Calculated properties

tetragonal PtFe2Mn in I4/mmm, tetragonal by DFT (r2SCAN) (remark: not the ground state) -> magnetic moment per atom 2.40 Bohr magnetons per atom
hexagonal AlGaTa4C2(11-20) in P-6m2, hexagonal, 7.7 Å film by r²SCAN+D3(BJ)-ATM -> computed bandgap energy 0.00 eV
tetragonal Sn2La2Sr(100) in P4/mbm, tetragonal, 13.5 Å film by HISS -> computed bandgap energy 0.00 eV
tetragonal EuLi2GeS4(100) in I-42m, tetragonal, 16.2 Å film by DFT (r2SCAN) -> γ_surf 0.50 J m-2
K3NbSe2Te2 in Fmm2, Bi substituting for Te, 1 in 8 by hybrid DFT (HSE06) -> a-axis lattice constant 10.82 Å, unit-cell edge length b 12.76 Å, cell parameter along the c axis 8.696 Å, ⟨dNN⟩ at the dopant site 2.757 Å, relative variation of the volume per atom 0.984 %
Mg2PdGa3 in P63/mmc by DFT (PBEsol) -> bulk modulus 87 GPa
rhombohedral NbTaCN in R-3m, rhombohedral, bismuth on the niobium site, 1 in 8 by PET-MAD-S 1.6 (machine-learned potential) -> ΔE_sub 6.40 eV
orthorhombic Al3Ga2N5 in Imm2, orthorhombic by PET-OMat-S (machine-learned potential) -> formation enthalpy -1.07 eV per atom
rhombohedral HgB2SnO6 in R-3, rhombohedral by DFT (r2SCAN) -> hole effective mass (harmonic mean over directions) 1.665 m_0, GH 42.21 GPa, Hill Young's modulus EH 115.4 GPa, elastic constant C11 284.2 GPa, elastic constant C12 131.9 GPa, elastic constant C13 104.2 GPa
orthorhombic CdCa2Sb2(010) in Pnma, orthorhombic, 9.2 Å film by r²SCAN+rVV10 (remark: doubtful: it includes the strain energy of another functional's geometry) -> γ_surf 0.93 J m-2
hexagonal Co5Ge3 in P6_3/mcm, hexagonal by hybrid DFT (HSE06) (remark: doubtful: the run may have ended in a false, metastable or unconverged electronic or spin state) -> electronic DOS in a window of about ±0.4 eV centered on the Fermi energy 0.205 states/eV per atom, spin polarization near the Fermi level -15.55 %, highest spin magnetic moment among all atomic sites 1.620 Bohr magnetons
tetragonal Al4InAu3Ca2 in P-4m2, tetragonal, cadmium on the indium site, 1 in 4 by hybrid DFT (HSE06) -> electronic DOS in a window of about ±0.4 eV centered on the Fermi energy 0.348 states/eV per atom
orthorhombic Zn5Mg2O7 in Imm2, orthorhombic, mercury on the zinc site (site 1 of 3), 1 in 10 by hybrid DFT (HSE06) -> computed maximum bandgap in the neighbourhood of the Fermi energy 2.268 eV, computed ε(lowest unoccupied) − ε(highest occupied) 2.268 eV
monoclinic Ga2In3Sc3N8 in C2/m, monoclinic, neutral indium-site vacancy (site 2 of 2), 48-atom cell, from the pure elements by r²SCAN+D3(BJ)-ATM -> formation energy 4.56 eV
hexagonal GaHf4GeC2 in P-6m2, hexagonal, zirconium on the hafnium site (site 2 of 2), 1 in 16 by r²SCAN+SOC (remark: doubtful: it includes the strain energy of another functional's geometry) -> ΔE_sub 0.00 eV
cubic SnTi3 in Pm-3m, cubic, scandium on the titanium site, 16.7% Sc by r²SCAN+D3(BJ)-ATM -> electronic DOS in a window of about ±0.4 eV centered on the Fermi energy 1.326 states/eV per atom
tetragonal NiRuW2 in I4/mmm, tetragonal by MS1 -> computed bandgap energy 0.00 eV
rhombohedral VZnLa2O6 in R-3, rhombohedral, neutral lanthanum-site vacancy, 30-atom cell by DFT (r2SCAN) -> average outward breathing displacement of the defect's nearest neighbours 0.150 Å, maximum change in position of a host atom 0.410 Å
YPd6Zn5, (010) film, about 12 Å thick ({110} on the underlying tetragonal axes), with Pt for the outermost Pd by DFT (PBEsol) -> WF 4.83 eV
tetragonal V2TiN(100) in P4/nmm, tetragonal, 9.0 Å film by r²SCAN+D3(BJ)-ATM -> γ_surf 3.17 J m-2
tetragonal TaCuAg2Te4 in P-42m, tetragonal, cadmium on the copper site, 1 in 4 by DFT (r2SCAN) -> a-axis lattice constant 6.392 Å, cell parameter along the c axis 6.187 Å, average distance from the impurity site to the 4 nearest atoms 2.807 Å, relative variation of the volume per atom 2.435 %
monoclinic AgPd3Te(010) in P2_1/m, monoclinic, 7.1 Å film by DFT (PBEsol) -> WF 4.83 eV
rhombohedral AuBa2N(11-20) in R-3m, rhombohedral, 18.0 Å film by DFT (PBEsol) -> computed bandgap energy 0.44 eV
hexagonal AlTa3B8 in P6/mmm, hexagonal by DFT (r2SCAN) -> electronic DOS in a window of about ±0.4 eV centered on the Fermi energy 0.235 states/eV per atom